TiV5Sn2 in #115 was studied in r²SCAN, where its permittivity at 633 nm (ε1) equals 6.1 and its permittivity at 633 nm (ε2) equals 25.
VMn4Ni15 in #123 was studied in r²SCAN, where its computed band gap equals 0.00 eV.
PaHBr2 in P63/mmc was studied in r2SCAN+rVV10, where its sunlight absorbed by an opaque piece equals 76 %, its daylight through a 10 nm film equals 92 %, its width of hyperbolic range equals 0.07 eV and its mean interband ε2 from 800 to 2500 nm equals 8.6.
LaSnGe in #63 was studied in r²SCAN, where its field gradient Vzz (Ge) equals -9.70 ×10²¹ V/m², its field gradient's asymmetry (Ge) equals 0.04, its quadrupole coupling size (Ge) equals 46.0 MHz and its highest NQR line (Ge) equals 7.66 MHz.